Calculated properties

According to optB88-vdW, a sheet of HfNI has an electron affinity of 4.31 eV.

According to HSE06@PBE, a sheet of GaSe (+1.5% uniaxial strain along a shortest lattice vector) has an electron affinity of 3.57 eV.

According to DFT (PBE), a sheet of BrCrO has an electron affinity of 4.62 eV.

At the RPBE level, a sheet of ClOY shows an electron affinity of 2.29 eV.

According to r2SCAN meta-GGA, a sheet of SeTeZr (remark: doubtful) has an electron affinity of 5.19 eV.

According to DFT (PBEsol), a sheet of Bi₂InSbTe₆ (remark: doubtful) has an electron affinity of 4.80 eV.

At the DFT (PBEsol) level, a sheet of F₆NiRu (remark: not the ground state) shows an electron affinity of 6.80 eV.

According to DFT (PBEsol), a sheet of S₂Se₂SiSn (remark: doubtful) has an electron affinity of 5.62 eV.